H-covered Si(001)-2×1 with unrebonded SB steps, reaction PH3(g) + H* → PH2* + H2(g) (exchange with a surface group; the two bonds swap partners) at a surface Si atom at a step's edge, 4.73 nm² cell / ωB97M-V//r2SCAN+rVV10 with a CCSD(T) cluster correction (remark: not checked against measurements) / activation barrier from the adsorbed state 2.60 eV / transition-state energy relative to the separated reactants 2.34 eV / barrier for the back reaction of the adsorbed products 2.48 eV / overall reaction barrier, maximum energy rise from any state to a subsequent state, including product desorption 2.60 eV
α-cristobalite SiO2(101) with 4.9 single Si-OH groups per nm², reaction O-H* + O-HfCl3* → (O)2HfCl2* + HCl (later ligand exchange; following O-H* + HfCl4 → O-HfCl3* + HCl; the grafted Hf is bonded to one O and one OH of the surface), 1.63 nm² cell / rev-vdW-DF2//r2SCAN+rVV10 (remark: r2SCAN+rVV10 missed its lab check on barriers) / barrier height 0.62 eV / barrier for the back reaction of the adsorbed products 0.15 eV / overall reaction barrier, maximum energy rise from any state to a subsequent state, including product desorption 0.63 eV